compound	case	functional	remark	result
amorphous Si3N4 with 4.3 NH2 and 4.3 NH per nm²	reaction N-H* + MoO2Cl2 → N-MoO2Cl* + HCl at a full inhibitor layer of hexafluoroacetylacetone (enol) (bound by Hhfac + NH2* → C5HO2F6* + NH3; 1.7 per nm²), less one molecule per cell,, 1.16 nm² cell	HSE06-D3(BJ)//r2SCAN+rVV10	not checked against measurements; from a constrained structure, not a true saddle; its edge-sharing tetrahedra may be unusually reactive; one patch of a glass that a learned potential made; the slab has a lower form	transition-state energy (relative to the separated reactants) -0.35 eV; activation barrier (from the adsorbed state) 1.02 eV
amorphous SiO2 with 4.1 OH per nm²	reaction O-H* + HfCl4 → O-HfCl3* + HCl at a full inhibitor layer of tris(dimethylamino)(methyl)silane (bound by SiMe(NMe2)3 + H* → SiC5H15N2* + C2H7N; 1.4 per nm²), 1.45 nm² cell	r2SCAN+rVV10	not checked against measurements; one patch of a glass that a learned potential made; the slab has a lower form	transition-state energy (relative to the separated reactants) -0.10 eV; activation barrier (from the adsorbed state) 0.75 eV; shift of the transition-state energy by the inhibitor (inhibited less uninhibited surface, each at its best site) 0.63 eV; reaction energy (from the separated reactants to the adsorbed products) -0.12 eV; reaction energy (from the separated reactants to the separated products) 0.20 eV
clean Ru(0001)	reaction Ru(EtCp)(dmpd) → C14H19Ru* + H* (by C-H scission; Ru(EtCp)(dmpd) = (2,4-dimethylpentadienyl)(ethylcyclopentadienyl)ruthenium) at a full inhibitor layer of pyridine (bound by pyridine → pyridine*; 2.5 per nm²), 1.57 nm² cell	rev-vdW-DF2//r2SCAN+rVV10	not checked against measurements	transition-state energy (relative to the separated reactants) 1.27 eV; activation barrier (from the adsorbed state) 2.02 eV; shift of the transition-state energy by the inhibitor (inhibited less uninhibited surface, each at its best site) 2.44 eV; reaction energy (from the separated reactants to the adsorbed products) 0.78 eV
clean Cu(111)	reaction [C12H28NSi]* + HfCl4 → Cl* + [C12H28NSi]HfCl3* at a full inhibitor layer of (dimethylamino)dimethyl(octyl)silane (bound by SiMe2(nOct)(NMe2) → SiC12H28N* + ½ H2; 1.3 per nm²), 1.48 nm² cell	optB88-vdW//r2SCAN+rVV10	not checked against measurements	transition-state energy (relative to the separated reactants) 0.57 eV; activation barrier (from the adsorbed state) 1.12 eV; reaction energy (from the separated reactants to the adsorbed products) 0.31 eV
GaN(0001):H	reaction SiH2(g) + H* → SiH3* (insertion in a surface bond) at a surface Ga atom, H on three top atoms in four, 1.05 nm² cell	ωB97M-V//r2SCAN+rVV10	not checked against measurements; a structure isn't fully relaxed	transition-state energy (relative to the separated reactants) -1.15 eV
bare Mo(110)	reaction AlEt3 → AlEt2* + Et* (AlEt3 = triethylaluminium) at a full inhibitor layer of (dimethylamino)trimethylsilane (bound by SiMe3(NMe2) → SiC5H14N* + ½ H2; 2.0 per nm²), 1.54 nm² cell	r2SCAN+rVV10	not checked against measurements; the inhibitors move aside, over an unknown barrier	transition-state energy (relative to the separated reactants) -1.37 eV; activation barrier (from the adsorbed state) 0.19 eV; shift of the transition-state energy by the inhibitor (inhibited less uninhibited surface, each at its best site) 1.12 eV; reaction energy (from the separated reactants to the adsorbed products) -2.31 eV
LaAlO3 in non-crystalline form	reaction La-O + NH3 → La-NH2 + H-O of one molecule with one La-O bond, at one 2.33 Å bond picked as typical, with the attacked La bonded to 7 O, and the leaving O to 1 Al and 2 La at angles of 98° and 131° to the bond	rev-vdW-DF2 on r2SCAN+rVV10 geometries	barely checked against measurements; a learned potential made the glass; other bonds change too; probably about 0.2 eV too low, to judge by coupled cluster on molecules; the search is unsure in glasses with a metal	transition-state energy (relative to the free gas and the empty glass) 1.82 eV; activation barrier (from the molecule's lowest state beside the bond) 0.27 eV
amorphous HfO2 surface with an OH density of 6.7 nm⁻²	reaction [C6H6N]* + Hf(MeCp)2Me(OMe) → Me* + [C6H6N]Hf(MeCp)2(OMe) (Hf(MeCp)2Me(OMe) = methoxo(methyl)bis(methylcyclopentadienyl)hafnium) at a full inhibitor layer of aniline (bound by aniline + OH* → C6H6N* + H2O; 4.2 per nm²), 1.19 nm² cell	rev-vdW-DF2//r2SCAN+rVV10	not checked against measurements; a higher saddle may lie on the way; from a constrained structure, not a true saddle; one patch of a glass that a learned potential made	transition-state energy (relative to the separated reactants) 1.97 eV; activation barrier (from the adsorbed state) 2.66 eV
amorphous Al2O3 with 7.2 OH per nm²	reaction O-H* + MoCl5 → O-MoCl4* + HCl at a full inhibitor layer of 1,2,4-triazole (bound by triazole + OH* → C2H2N3* + H2O; 2.7 per nm²), 1.11 nm² cell	optB88-vdW//r2SCAN+rVV10	not checked against measurements; one patch of a glass that a learned potential made; the slab has a lower form	transition-state energy (relative to the separated reactants) -0.50 eV; activation barrier (from the adsorbed state) 1.26 eV; shift of the transition-state energy by the inhibitor (inhibited less uninhibited surface, each at its best site) 0.73 eV; reaction energy (from the separated reactants to the adsorbed products) -1.37 eV; reaction energy (from the separated reactants to the separated products) -1.00 eV
bare TiN(100)	reaction Ru(chd)(CO)3 → C9H7O3Ru* + H* (by C-H scission, on the surface's metal atoms; Ru(chd)(CO)3 = tricarbonyl(1,3-cyclohexadiene)ruthenium) at a full inhibitor layer of butanethiol (bound by BuSH → C4H9S* + ½ H2; 5.6 per nm²), less one molecule per cell,, 1.78 nm² cell	optB88-vdW//r2SCAN+rVV10	not checked against measurements; from a constrained structure, not a true saddle; the reference layer relaxed to a lower form	transition-state energy (relative to the separated reactants) 2.58 eV; activation barrier (from the adsorbed state) 3.28 eV; shift of the transition-state energy by the inhibitor (inhibited less uninhibited surface, each at its best site) 2.74 eV
Si27C18O45H54 supercell representing low-k OSG (SiCOH) with 2 terminal methyls per 3 Si	reaction Si-O + H2S → Si-SH + H-O of one molecule with one Si-O bond, at one 1.62 Å bond picked as typical, with the attacked Si bonded to 4 O, and the leaving O to 2 Si at an angle of 139° to the bond	r2SCAN on r2SCAN+rVV10 geometries	barely checked against measurements; the glass is a bond-switching model; probably about 0.2 eV too low, to judge by coupled cluster on molecules	transition-state energy (relative to the free gas and the empty glass) 2.14 eV; activation barrier (from the molecule's lowest state beside the bond) 2.26 eV
clean W(110)	reaction Hf(OtBu)4 → C16H35HfO4* + H* (by C-H scission; Hf(OtBu)4 = tetrakis(tert-butoxo)hafnium) at a full inhibitor layer of 3-hexyne (bound by hexyne → C6H9* + ½ H2; 3.4 per nm²), less one molecule per cell,, 1.48 nm² cell	optB88-vdW//r2SCAN+rVV10	not checked against measurements; an unconfirmed saddle	transition-state energy (relative to the separated reactants) -0.02 eV; shift of the transition-state energy by the inhibitor (inhibited less uninhibited surface, each at its best site) 2.34 eV